Simulation summary

r2SCAN + spin-orbit coupling predicts that indium monotelluride (space group R-3m, No. 166) (remark: The undoped crystal's own electrons and holes change the coefficient by 10 μV/K or more up to 10¹⁸ per cm³ at 600 K and up to 10¹⁹ at 900 K, and the second set's often at heavier doping and lower temperature too. Those values hang on the gap, and on giving electrons and holes the same relaxation time. r2SCAN usually makes a gap too narrow. HSE06 gives these bands a gap of 0.84 eV) has a 300 K intrinsic carrier concentration of 2.1e+14 per cm³, a 600 K intrinsic carrier concentration of 1.3e+17 per cm³ and a 900 K intrinsic carrier concentration of 1.5e+18 per cm³. HSE06 + spin-orbit coupling gives electron transport in BaSrMgAsP (space group Cmc2_1, No. 36) a thermopower at 600 K for a doping level of 1e+18 cm⁻³ of -489 uV/K, a thermopower at 600 K for a doping level of 1e+19 cm⁻³ of -294 uV/K, a thermopower at 600 K for a doping level of 1e+20 cm⁻³ of -123 uV/K and a thermopower at 600 K for a doping level of 1e+21 cm⁻³ of -55 uV/K.